Computed values

tetragonal AuGaSe₂ (space group P4̄m2); PBEsol+D3(BJ); formation energy: -0.2 eV atom⁻¹
tetragonal PbSnZnTe₃ (space group I4mm); GGA-PBEsol; electronic density of states near the Fermi level (within about 0.2 eV): 0.185 states/eV per atom